Simulation summary

orthorhombic Cu3SnF8 (space group C222), 119Sn Mössbauer parameters
functional: DFT (r2SCAN)
chemical isomer shift of tin relative to SnO2 or CaSnO3: -0.15 mm/s
QS(Sn): 0.36 mm/s
principal EFG component V_zz at the Sn site: -4.37 ×10²¹ V/m²
EFG asymmetry parameter η at the Sn site: 0.21